A-type diplutonium trioxide, neutral hydrogen interstitial defect, 30 atoms per supercell | DFT (r2SCAN) (remark: doubtful) | electronic DOS in a window of about ±0.4 eV centered on the Fermi energy 0.787 states/eV per atom | spin polarization P close to the Fermi level 100 %
Cu2Cr3TaS8 in No. 10 | DFT (r2SCAN) (remark: not the ground state) | electronic DOS in a window of about ±0.4 eV centered on the Fermi energy 0.108 states/eV per atom | spin polarization P close to the Fermi level 18.86 % | largest local spin magnetic moment μ_spin 2.857 μB
Cu2CoSiO5 in C2/m, Fe substituting for Co, 1 in 4 | r2SCAN+rVV10 | net spin magnetization integrated over the cell 21 μB | largest local spin magnetic moment μ_spin 3.847 μB
wurtzite MgSe in P63mc, P substituting for Se, 1 in 24 | DFT-PBEsol | energy of substitution 3.0 eV
ordered Cd0.6Zn0.4S0.4Te0.6 in No. 160 | Stillinger-Weber (force field) | compression modulus 57 GPa
K6MnTe4 in No. 186, iron-for-manganese substitution, on 1 of 4 sublattice sites | DFT (r2SCAN) | lattice parameter a 10.96 Å | lattice parameter c 8.401 Å | average bond length at the dopant site (4 nearest neighbors) 2.726 Å | relative change in mean atomic volume -0.391 %
In7AlAs8 in Pmm2, neutral Al-on-In antisite (site 2 of 5), 32-atom cell, from the pure elements | SCAN+rVV10 (remark: doubtful: it includes the strain energy of another functional's geometry) | formation enthalpy -0.4 eV
CaPtAs in Pmc21, Ba substituting for Ca (next to 4 As and 6 Pt), 1 in 8 | r2SCAN+rVV10+SOC (remark: doubtful: it includes the strain energy of another functional's geometry) | energy of substitution 0.6 eV
PtNiCu3 (110) in No. 44, slab thickness = 8.4 Å | AM05 | work function φ 5.0 eV
YZn6Ga2 in No. 123, neutral yttrium-site vacancy, 36-atom supercell, elemental reference states | DFT-PBEsol (remark: doubtful) | formation enthalpy 3.3 eV
Mg3HgSe4 in P-43m | hybrid DFT (HSE06) | calculated band-gap energy 2.3 eV
NaReF6 in No. 225 | DFT-PBEsol | atomic volume 18 Å³/atom
Hf3N in No. 182 | DFT-PBEsol | electronic DOS in a window of about ±0.4 eV centered on the Fermi energy 0.546 states/eV per atom
SnSi5C6 in No. 25, gallium-for-tin substitution, on 1 of 6 sublattice sites | MACE-MPA-0 (machine-learned potential) | energy of substitution -1.2 eV
SrScCuTe3 (010) in No. 11, slab thickness = 6.3 Å | DFT (r2SCAN) | specific surface energy 0.6 J m⁻²
Ba6Pd2Zn, thin (11-20)-oriented layer, thickness t ≈ 8 Å (ordered-cell indices), Ca substitution at the outermost Ba sites | HSE12+SOC (remark: doubtful: the gap is so narrow that the bands may be crossed or inverted) | calculated min. direct gap 0.093 eV
Sc2VAlO6 in No. 146 | PBEsol+SOC | largest local spin magnetic moment μ_spin 1.731 μB | largest single-atom μ_orb (magnitude) 0.063 μB
Zr2CoGa3, (10-10) film, about 9 Å thick (on the ordered crystal's own axes), with Sn for the outermost Ga | DFT (LDA) | work function φ 4.1 eV
ordered CSi0.5Ge2.5 in No. 6 | DFT (r2SCAN) | electronic DOS in a window of about ±0.4 eV centered on the Fermi energy 0.048 states/eV per atom | energy relative to the composition-weighted average of CSi3 and CGe3 in their Pmmn forms 2.084 meV atom⁻¹
TiCoNi4Al4 in Cm | SevenNet-l3i5 (machine-learned potential) | softest optical mode frequency at q = 0 (negative if unstable) 99.07 cm-1
Rb4ZnP2 in R-3m | DFT-PBEsol (remark: doubtful) | direction-averaged optical dielectric constant 4.824 | direction-averaged n(0) 2.196
CuGa5Te8 in No. 5 | DFT (r2SCAN) | lattice parameter a 8.466 Å | b-axis length 11.89 Å | lattice parameter c 8.473 Å
CoNi2Cu2Al5 in No. 99 | DFT (r2SCAN) | lattice parameter a 2.914 Å | lattice parameter c 14.29 Å | density ρ 5.998 g/cm^3 | mean nearest-neighbour distance 2.489 Å | minimum interatomic distance 2.445 Å
AuCu2In4 (100) in No. 12, slab thickness = 3.6 Å | hybrid DFT (HSE06) | work function φ 3.9 eV